Simulation summary

Q: What does PBEsol + Boltzmann transport with a constant mean free path give for GaBaGe (space group P63/mmc, no. 194) (at the r2SCAN equilibrium geometry) (remark: the same calculation in r2SCAN missed its lab check; a component's sign depends on the scattering that is assumed)?
A: The ordinary weak-field Hall coefficient at 295 K (negative if electron-like) (field along a) is -0.427 ×10⁻¹⁰ m³/C, the ordinary weak-field Hall coefficient at 295 K (negative if electron-like) (field along c) is -6.55 ×10⁻¹⁰ m³/C and the ordinary weak-field Hall coefficient at 295 K (negative if electron-like) (averaged over directions) is -2.47 ×10⁻¹⁰ m³/C.

Q: What does r²SCAN + spin-orbit coupling + Boltzmann transport with a constant mean free path give for 1T-Ta2CS2 (space group P-3m1, no. 164) (at the r2SCAN equilibrium geometry) (remark: the same calculation in r2SCAN missed its lab check; without dispersion, so weakly bound layers or chains may lie too far apart; the mean Hall coefficient's sign depends on the scattering that is assumed; so anisotropic that a polycrystal's value can lie far from the mean; numerically unsure, as it hardly conducts in one direction)?
A: The ordinary weak-field Hall coefficient at 295 K (negative if electron-like) (field along a) is -3.26 ×10⁻¹⁰ m³/C, the ordinary weak-field Hall coefficient at 295 K (negative if electron-like) (field along c) is -4.60 ×10⁻¹⁰ m³/C and the ordinary weak-field Hall coefficient at 295 K (negative if electron-like) (averaged over directions) is -3.71 ×10⁻¹⁰ m³/C.

Q: What does r²SCAN + Boltzmann transport with a constant relaxation time give for Cu5Pd5B2 (space group F-43m, no. 216) (at the r2SCAN equilibrium geometry) (remark: this method missed its lab check on Hall coefficients for a constant mean free path; may not be converged)?
A: The ordinary weak-field Hall coefficient at 295 K (negative if electron-like) is -3.98 ×10⁻¹⁰ m³/C.

Q: What does PBEsol + Boltzmann transport with a constant mean free path give for ScAuGe (space group P63mc) (r2SCAN structure) (remark: the same calculation in r2SCAN missed its lab check; a component's sign depends on the scattering that is assumed)?
A: The ordinary weak-field Hall coefficient at 295 K (negative if electron-like) (field along a) is -33.9 ×10⁻¹⁰ m³/C, the ordinary weak-field Hall coefficient at 295 K (negative if electron-like) (field along c) is 81.6 ×10⁻¹⁰ m³/C and the ordinary weak-field Hall coefficient at 295 K (negative if electron-like) (averaged over directions) is 4.58 ×10⁻¹⁰ m³/C.